Calculated properties

w-aluminum nitride, substitutional Sr on the Al site (Sr(Al)), net spin 1 μB at charge 0 and 0 μB at charge -1 by HSE06 => charge-state transition level (0/-1) referenced to the VBM 1.29 eV, charge-state transition level (0/-1) under the CBM 4.30 eV
amorphous 3:1:1 indium-gallium-zinc oxide, O atom (bonded to 4 In; 3.77 Å from the defect) at an O vacancy holding two H (charge +2; as one H on metal and a hydroxyl; the missing O was bonded to 4 In; nearest metals In at 2.1 Å, In at 2.5 Å, In at 2.6 Å, In at 3.1 Å and In at 3.7 Å) by r²SCAN (remark: not checked against measurements; a learned potential made the glass; without the cell's charged background, about 0.2 eV higher per unit of positive charge; with the core hole its sign may differ) => initial-state O 1s core-level binding energy shift relative to the O average in the defect-free film -0.18 eV, initial-state O 1s core-level shift (CLS) from the same atom's binding energy in the pristine structure -0.02 eV
an adlayer of CH3O on Ir(100), 1.19 nm² cell by rev-vdW-DF2 => electron work function at a surface coverage of 0.8 nm⁻² 5.34 eV, mean Bader charge per adsorbate at 0.8 per nm² -0.38 e, electron work function at a surface coverage of 2.5 nm⁻² 4.60 eV, mean Bader charge per adsorbate at 2.5 per nm² -0.40 e, electron work function at a surface coverage of 4.2 nm⁻² 4.06 eV, mean Bader charge per adsorbate at 4.2 per nm² -0.41 e
H-terminated Si(100)-(2×1) (one H per dimer atom), one impact of a neutral 5 eV H atom, incident along the normal, on a line that passes 1.92 Å from Si 1.2 Å below the top and 0.14 Å from Si 2.5 Å below the top, slab at 0 K, depths below the host's highest atom, negative above it by r²SCAN molecular dynamics (remark: one trajectory, not a mean) => slab KE at t = 76.6 fs 0.33 eV
gaseous MoCl4I, name: tetrachloroiodomolybdenum by binary-encounter-Bethe (BEB) theory on G0W0 levels//ωB97X-D3(BJ) (remark: not checked against measurements) => σ_max (total electron-impact ionization) 24.1 Å², E(σ_max) for electron-impact ionization 65 eV
O-substituted NbN(100) (7.7 N per nm² replaced, starting from the bare surface), removal of one surface atom as NO(g), 0.78 nm² cell by rev-vdW-DF2//r²SCAN+rVV10 (remark: not checked against measurements; a rebuilt layer, which a real surface needn't reach; an upper bound) => E_removal (easiest site found, any ligands from the surface) 8.98 eV
alpha-quartz germania, substitutional F on the O site (F(O)), net spin 0 μB at charge +1 and 1 μB at charge 0 by r²SCAN (remark: one charge is never the lowest (negative U); from an extrapolated curve; such values missed their lab check) => ΔE_rel at q = 0, initial geometry q = +1 1.60 eV
unsupported (10-10) nanosheet of 6 cation layers taken from the wurtzite polymorph of AlN (P6_3mc), 3×2 cell, bare, doped with 1 Lu for Al per 92 Å² cell, dopants in the second cation layer by r²SCAN+rVV10 (remark: this method missed its lab check) => Lu dopant segregation energy referenced to the mid-film position, negative for favorable segregation -0.259 eV per Lu
metathesis reaction TiHBr3 + SiH4 → TiH2Br2 + SiH3Br in the gas phase by ωB97X-D3(BJ) => length of the newly formed Ti–H bond in the first product 1.67 Å, Mayer bond index for the Ti-H bond formed in the first product 0.97, q_Ti (Hirshfeld, product 1) 0.41 e, new Si–Br bond length in the second product 2.21 Å, Si–Br Mayer bond order in the second product (new bond) 1.13, Hirshfeld (stockholder) charge on the second product's Si atom 0.31 e
aqueous-phase hydrolysis of the Zn-Te linkage by water in the Zn(OH)(H2O)2-TeH cluster representing ZnTe, 3 further explicit waters, in pure water, hydrolysis by PBE0-D3(BJ)/SMD//B3LYP-D4 (remark: this method missed its lab check; the vibrations don't confirm a saddle; includes the metal's uptake of water; the metal may hold too few waters) => free energy barrier to Zn–Te bond breaking measured from the isolated reactants at 25 °C 36.0 kJ/mol
amorphous 5:1:6 indium-gallium-zinc oxide, Zn atom (bonded to 5 O at 2.01 to 2.23 Å), defect-free, quenched sample 5 by r²SCAN with semicore states (remark: such values missed their lab check; a learned potential made the glass) => zinc-67 quadrupolar coupling C_Q 14.5 MHz
amorphous Ga-Zn oxide (Ga:Zn = 1:1), mean spectrum of 8 random O atoms, defect-free, quenched sample 8, 1 eV broadening, energy scale calibrated to ZnO's measured peak by LAK with a full core hole on r²SCAN geometries (remark: such values missed their lab check; a learned potential made the glass) => O K-edge absorption onset at a cross section of 0.25 Mb 532.44 eV, O K-edge XAS intensity-weighted average energy (IWAE, 528–548 eV) 538.49 eV, O K-edge NEXAFS peak energy (sole peak) 534.7 eV
SnO2 glass, reaction Sn-O + H2O → Sn-OH + H-O of one molecule with one Sn-O bond, at one 2.22 Å bond picked as typical, with the attacked Sn bonded to 7 O, and the leaving O to 3 Sn at angles of 113° and 139° to the bond by r²SCAN on r²SCAN+rVV10 geometries (remark: barely checked against measurements; a learned potential made the glass; probably about 0.2 eV too low, to judge by coupled cluster on molecules; the search is unsure in glasses with a metal; the attacked bond doesn't fully break) => ΔE‡ (relative to the separated gas molecule and glass) 2.25 eV
ferroelectric orthorhombic hafnia, substitutional C on the O site (C(O)), on the O site with 4 Hf neighbours at a mean 2.18 Å, net spin 0 μB at charge +4 and 1 μB at charge +3, in a metastable form at charge +3 by HSE06 (remark: it has rearranged away from the named sites; from an extrapolated curve; such barriers missed their lab check, and real ones can be far lower) => classical electron capture barrier at charge +4 from the configuration coordinate diagram 0.04 eV, electron capture barrier from Marcus theory (initial charge state +4) 0.02 eV, Marcus hole-capture barrier, q = +3 1.69 eV
single He atom inserted into amorphous MoN, in one cell, at the highest saddle of the easiest endless path, with nearby atoms Mo 1.77, N 1.93, Mo 2.24 Å away, without zero-point energy by PBEsol on rescaled r²SCAN geometries (remark: not checked against measurements; for H in metallic glasses such barriers are mostly above the measured ones; a learned potential made the glass) => activation energy for permeation per atom, referenced to gaseous He 3.81 eV, E_a,diff 2.76 eV
beta-Si3N4 in P63/m, Tc on Si's site, net spin 3 μB at charge -4 and 2 μB at charge -5 by HISS (remark: one charge is never the lowest (negative U); an unsure charge correction; such values missed their lab check) => PL FWHM (0 K, electron capture, initial charge -4) 0.52 eV, emission FWHM at 0 K for hole capture in charge state -5 0.52 eV
SiH3SiH2 surface species on NiSi(010) with Ni and Si in the outermost layer (axis lengths b < a < c) by RPBE//rev-vdW-DF2 (remark: the same calculation in rev-vdW-DF2 missed its lab check) => energy of formation from SiH4(g) and H2(g) -0.71 eV
a single Cl adatom on Pt(100) by transition-state theory on PBEsol with r²SCAN+rVV10's prefactor (remark: the same calculation in r2SCAN+rVV10 missed its lab check on barriers) => rate constant k_hop(25 °C) per path, easiest direction 1.3e+09 s⁻¹, rate constant k_hop(100 °C) per path, easiest direction 6.7e+09 s⁻¹, rate constant k_hop(250 °C) per path, easiest direction 4.6e+10 s⁻¹, rate constant k_hop(400 °C) per path, easiest direction 1.3e+11 s⁻¹
reaction HfCp2NCl* → HfCp2Cl* + N* on Hf/N-terminated HfN(100) by optB88-vdW//rev-vdW-DF2 (remark: the same calculation in rev-vdW-DF2 missed its lab check; only an estimate, as no saddle converged) => activation energy from the adsorbed reactant 2.54 eV
cubic yttria, Ca–H defect pair (Ca(Y)–H(i)), charge 0, C1 symmetry, local vibrational mode: the highest of 3, mainly a stretch of O-H by RPBE at r²SCAN's lattice => harmonic wavenumber ν̃ 3308 1/cm
H-terminated (111) face of diamond, one H on every top C atom, ordered monolayer of the alkene C20H40 (C-H* + R-CH=CH2 → C-CH2CH2R*, R = octadecyl), 4.56 molecules per nm², 1 per cell by rev-vdW-DF2 => number of tail bonds in the gauche conformation 0 per cell, mean number of surface anchoring bonds 1 per molecule, bond length from the molecule's C to the surface's C 1.59 Å
cobalt disilicide in Fm-3m, No. 225, random distribution of Sb on the Si sublattice, 12.1 per 100 lattice sites, or 18% of the Si sites by PBEsol => minimum interatomic distance r_min for Sb-Sb pairs 2.81 Å, d_min(Sb–Co) 2.37 Å, d_min(Sb–Si) 2.66 Å, minimum interatomic distance r_min for Co-Co pairs 3.49 Å, d_min(Co–Si) 2.18 Å, minimum interatomic distance r_min for Si-Si pairs 2.51 Å
regular C-C bond near the SiO2/4H-SiC interface (polar faces, model 4), 1.1 Å into the 4H-SiC from interface 1, the Si face, (0001), of 4H-SiC against SiO2, total charge +1, reaction: among the atoms of C-H-C, a step that breaks C-H and forms C-C and O-H by r²SCAN + harmonic transition-state theory (remark: one path at one site in one model; a more direct path may be much lower; the products have a lower arrangement; only H's modes are counted; no tunnelling; not checked against measurements) => reverse-rate isotope ratio, H over D, at T = 125 °C 3.6
α-cristobalite SiO2(101) with 4.9 single silanols per nm², band of the O-H stretch of weakly hydrogen-bonded OH bonded to Si (the lower in wavenumber of 2 such; 4 modes per cell) at the reacting site before the step O-H* + RuCpEt(CO)2 → O-Ru(C5H5)(CO)2* + C2H6, 1.6 nm² cell by r²SCAN+rVV10 (remark: such values missed their lab check in r2SCAN+rVV10; rough for a hydrogen-bonded group) => ν_anh (Morse estimate) 3498 1/cm
gas-phase protolysis W((CH3)3CN)2(N(CH3)2)2 + N2H4 → W((CH3)3CN)2(N(CH3)2)(NH2NH) + HN(CH3)2 by PW6B95-D3(BJ)//ωB97X-D3(BJ) (remark: the same calculation in ωB97M-V missed its lab check on transition metals' reaction enthalpies) => molar reaction enthalpy Δ_rH at T = 298 K 3.9 kJ/mol
an O vacancy with added H near the interface of amorphous Al2O3 on amorphous SiO2, 1.7 Å into the amorphous SiO2 from interface 1 by r²SCAN (remark: one site in one model; shallow levels aren't counted; the passivant doesn't stay bonded at the defect) => stable charge state at the a-Al2O3 VBM 3 e, equilibrium charge state at E_F = E_C in a-Al2O3 -1 e
GaAl3P4 in P-43m, No. 215, substitutional Nb on the Ga site (Nb(Ga)), an ordered alloy by DD-RSH-CAM (remark: less sure for a partly filled d or f shell; a charge may not be stable) => charge-state transition level (0/-1) referenced to the VBM 2.46 eV, charge-state transition level (0/-1) under the CBM 0.00 eV
a-Al2O3 functionalized with OH at 7.2 groups/nm², C atom (in a molecule with no bond to the surface; bonded to 3 H and C; one of 2 alike) of intact adsorbed SiMe3(NEt2), coverage 0.90 per nm² by HSE06 ΔSCF on r²SCAN+rVV10 geometries (remark: not checked against measurements; one small patch, and a learned potential made the glass; the surface is metastable, as it has a lower form) => core-level C 1s binding-energy shift (relative to C bonded to 3 H and C in gaseous SiMe3(NEt2)) -0.41 eV
the reaction AlH(CH3)2* → AlH(CH3)* + CH3* on Al-terminated RuAl(100) precovered with 13.0 F per nm², 1.07 nm² cell by harmonic transition-state theory on RPBE//rev-vdW-DF2 (remark: the barrier may be too high, as the path starts above the reactants' lowest state; the saddle has no imaginary mode on a rigid slab; the surface itself rearranges; the layer rearranges into a higher form than its reference, and a lower one may exist; any barrier to entering the layer is left out; the saddle is mainly another motion than the bond's breaking) => decadic logarithm of the reactive sticking coefficient at 300 °C in the absence of blocking by the layer -15.9
wurtzite gallium(III) nitride in P63mc, No. 186, F–Mg defect pair (F(N)–Mg(Ga)), charge 0, spin 1/2, about C1 symmetry, nucleus: Mg with 1 F at 1.99 Å and 3 N at 2.01 to 2.02 Å, part of the defect, 3.32 Å from the atom with the most spin by HSE06 (remark: this charge is never the stable one; the isotropic part lacks core polarization) => principal value of A(²⁵Mg) with the lowest magnitude -1.28 MHz, ²⁵Mg A-tensor eigenvalue ranked second by absolute value -1.32 MHz, largest-magnitude principal value of the ²⁵Mg hyperfine tensor -2.97 MHz
Ba-doped polar orthorhombic Hf0.5Zr0.5O2 (Pca2₁) with Ba on 3.12% of cation sites and charge-compensating vacancies on 1.56% of O sites, (001) film at 0% biaxial strain, one quasi-random Zr16Hf15BaO63 cell, uniform polarization reversal with the polar and spacer layers swapping roles by HSE06 on r²SCAN+rVV10 geometries => calculated band gap E_g (at the transition state) 5.41 eV
Si2N2O glass, reaction Si-N + HCl → Si-Cl + H-N of one molecule with one Si-N bond, mean over 3 typical bonds by rev-vdW-DF2 on r²SCAN+rVV10 geometries (remark: the same calculation in r2SCAN+rVV10 missed its lab check on reaction energies; a learned potential made the glass; many such bonds gave no path; at some sites the attacked bond doesn't fully break) => product-state energy with the free molecule plus empty glass as the zero of energy (negative = more stable) 1.14 eV